Calculated properties

Task: estimate the PET-OMat-S (machine-learned potential) result for MgCd₂HgTe₄ (P3m1, trigonal).
Answer: lowest zone-center optical phonon frequency (negative if imaginary) 20.41 1/cm